| Compound | Symmetry | System | Functional | Remark | Ionization potential [eV] | measured |
|---|---|---|---|---|---|---|
| TiSiC₂ (112̄0) surface | P3m1 | 9.7 Å thin film | DFT-LDA | - | 4.55 | - |
| GaInSb₂ (112̄0) surface | P3m1 | 4.5 Å thin film | PBE+D3 | - | 5.03 | - |
| ZrSSe | - | nanosheet | r2SCAN meta-GGA | - | 6.24 | - |
| BeGeAs₂ (112̄0) surface | R3m | 7.6 Å thin film | DFT-LDA | - | 5.13 | - |
| Ga₂SeS | R3m | nanosheet, 3 ML | r2SCAN+D3(BJ) | doubtful | 6.09 | - |
| GaTe | R3m | sheet, 2 layers | r2SCAN+D3(BJ) | - | 5.13 | GaTe (C2/m): ionisation energy = 4.95 eV |
| SnSi₂Ge₃ (112̄0) surface | P3m1 | 8.0 Å thick hydrogen-passivated film | DFT (PBE) | - | 4.50 | - |
| beta-Ga2O3 | C2/m | (100) surface, 6.0 Å film | PBE0@PBE | - | 8.79 | - |
| lead dibromide | Pnma | nanosheet, 2 ML | HSE06@PBE | - | 7.48 | - |
| lithium bromide | - | (001)-oriented film, ~14 Å thick | HSE06@PBE | - | 7.37 | - |
| akimotoite (magnesium metasilicate) | R3̄ | (112̄0) surface plane, 7.1 Å thin film | r2SCAN meta-GGA | - | 6.89 | - |
| GaAlTeSe | - | nanosheet | r2SCAN meta-GGA | doubtful | 5.38 | - |
| AsSbI₆ | R3 | nanosheet, 2 ML | r2SCAN+rVV10 | - | 6.15 | - |
| Pb₂SeTe (112̄0) surface | R3̄m | 4.4 Å thin film | DFT (PBE) | - | 4.60 | - |
| lithium calcium germanate (100) surface | I4̄2m | 12.8 Å thin film | DFT (PBE) | - | 6.99 | - |
| SnGeSi (100) surface | C2/m | 18.6 Å thick hydrogen-passivated film | DFT (PBEsol) | - | 4.31 | - |
| Sc₂GaN₃ (101̄0) surface | P3̄m1 | 5.5 Å thin film | PW91 | - | 5.46 | - |
| sodium iodide (110) surface | Fm3̄m | 4.5 Å thin film | DFT (PBEsol) | - | 5.82 | NaI (Fm-3m): ionisation energy = 7.3 eV (photoemission threshold) |
| magnesium monosulfide (101̄0) surface | P6₃mc | 7.0 Å thin film | DFT (PBE) | - | 6.63 | - |
| cadmium dichloride | R3̄m | nanosheet, 2 ML | r2SCAN meta-GGA | - | 8.35 | - |
| hafnium titanate (001) surface | P2/c | 10.1 Å thin film | r2SCAN meta-GGA | - | 6.30 | - |
| Ga₃InAl₂Sb₆ (010) surface | Cm | 6.6 Å thin film | r2SCAN meta-GGA | - | 4.93 | - |
| platinous sulfide (101) surface | P4₂/mmc | 18.3 Å thin film | PBE0@PBE | - | 6.74 | - |
| SiGe₃H | - | nanosheet | vdW-DF | - | 4.49 | - |